PBE0 run on ordered In₀.₂₅Ga₀.₇₅Sb in R3m, (11-20)-oriented surface, t_film = 11.2 Å finished: theoretical smallest direct gap = 1.613 eV [lab value: bulk In0.25Ga0.75Sb (alloy, F-43m): band gap = 0.5 eV (polycrystal, 300 K, electrical and optical)]
HSE06@PBE run on zinc-blende ZnS finished: theoretical smallest direct gap = 3.166 eV [lab value: band gap = 3.6 eV (sphalerite)]